Computed values

crystal & symmetry & theory & remark & result \\
\hline
Cs₄B₉Se₉ & P1̄, triclinic & r²SCAN+SOC & - & hole-band spin splitting 0.00 meV; k-linear spin-splitting coefficient of the valence band 0.00 eV Å; spin-splitting energy ΔE (CB) 0.00 meV; conduction-band spin-splitting coefficient α 0.00 eV Å \\
Sr2MnN3 & Cmce & r2SCAN & - & mh* (∥ a) 0.86 m0; hole effective mass along b 4.2 m0; hole effective mass along the c axis 8.2 m0 \\
ordered Ba₀.₄Sr₀.₄Ca₀.₂TiO₃ & Pm, monoclinic & r2SCAN & - & elastic stiffness constant C46 -16.8 GPa \\
AgRhBa₄ & C2/c, monoclinic & r²SCAN+rVV10 & - & calculated bandgap energy 0.00 eV \\
SnMn₃Ta₂ & P6₃/mmc, hexagonal & r2SCAN & - & average Bader volume of Ta 17.6 Å^3; average Bader volume of Mn 13.4 Å^3; average Bader volume of Sn 19.6 Å^3 \\
AlGaMo & P1, triclinic & r2SCAN & - & elastic stiffness constant C24 3.6 GPa; elastic stiffness constant C25 4.3 GPa; elastic stiffness constant C26 20.7 GPa; elastic stiffness constant C34 7.9 GPa; elastic stiffness constant C35 -5.4 GPa; elastic stiffness constant C36 26.0 GPa \\
C36H42Cr & C2 & r²SCAN+rVV10 & - & shear modulus of elasticity 5.5 GPa; Young modulus 14.1 GPa; Poisson's ratio σ 0.27; density 1.32 g/cm3; bulk modulus B 10.0 GPa; elastic anisotropy (universal index) 1.5 \\
C2I2F4 & P21/c & r²SCAN+rVV10 & - & hole effective mass at 16 degrees from the direction perpendicular to the bc plane 1.8 m0; hole effective mass along b 4.2 m0; hole mass 16° off the c-axis 14 m0 \\
Sn₄Mg₃Ba₂ & C2/m, monoclinic & r2SCAN & - & E_form -0.58 eV/atom \\
Lu₂EuF₈ & C2/m, monoclinic & r2SCAN & - & electric field gradient Vzz at Eu 7.22 ×10²¹ V/m²; EFG asymmetry parameter η at the Eu site 0.33; magnitude of CQ(Eu) 158 MHz; Eu NQR frequency ν_NQR (highest line) 46.3 MHz; electric field gradient Vzz at Lu 10.4 ×10²¹ V/m²; EFG asymmetry parameter η at the Lu site 0.03 \\
Mo₂Ta₆Hf & C2/m, monoclinic & r2SCAN & - & bulk modulus B0 197 GPa \\
Ti₄PN₂S & P6̄m2, hexagonal & r2SCAN & - & E_form -1.66 eV/atom \\
Rb2AgCuBr4Cl2 & I4/mmm & r²SCAN+U+rVV10 & - & electric field gradient Vzz at Cu -6.15 ×10²¹ V/m²; EFG asymmetry parameter η at the Cu site 0.00; magnitude of CQ(Cu) 32.7 MHz; Cu NQR frequency ν_NQR (highest line) 16.3 MHz; electric field gradient Vzz at Br 46.3 ×10²¹ V/m²; EFG asymmetry parameter η at the Br site 0.01 \\
Bi₃Au₈Ba & P3m1, trigonal & r2SCAN & - & optical dielectric constant (real part, 633 nm) -6.6; dielectric loss factor ε″ at 633 nm wavelength 26 \\
AlCuCe & P6̄2m, hexagonal & r2SCAN & - & Al 3p orbital occupancy per atom 2.3; centroid of the occupied Al 3p PDOS (EF = 0) -2.39 eV \\
RuTiB & Pbam, orthorhombic & r2SCAN & - & average Bader charge of Ti 1.54 e; average Bader charge of Ru -0.76 e; average Bader charge of B -0.78 e \\
Sc2PdB6 & Pbam & r2SCAN & metallic, and in good metals electrons carry most of the heat & B/G ratio 1.37; longitudinal wave velocity 9.03 km s⁻¹; sound velocity vT (shear mode) 5.49 km s⁻¹; vm 6.07 km s⁻¹; Debye temperature TD 845 K; theoretical minimum κL 2.4 W/mK \\
ThCr2Si2-type Ir₂YSi₂ & - & r2SCAN & - & Y 4d PDOS at EF (states/eV/Y atom) 0.56; Ir 5d PDOS at EF (states/eV/Ir atom) 0.29; Si 3p PDOS at EF (states/eV/Si atom) 0.19 \\
V2Ni5Rh2 & P-1 & r2SCAN & - & E_form -0.15 eV/atom \\
Cu7V6O19 & P-1 & r²SCAN+U & - & bulk modulus B0 151 GPa \\
Gd2Ag & I4/mmm & r2SCAN & - & avg. Im ε_inter for λ from 800 to 2500 nm 24 \\
RbHg2InF8 & P-1 & r2SCAN & - & magnitude of CQ(In) 229 MHz; In NQR frequency ν_NQR (highest line) 37.2 MHz \\
pyrochlore Mn₂Er₂O₇ & - & r²SCAN+U & - & CBM effective mass 1.00 m0 \\
Tl₂RbF₈ & C2/m, monoclinic & HSE06 & - & calculated Eg^dir 3.10 eV; calculated SOC-corrected band gap 3.00 eV \\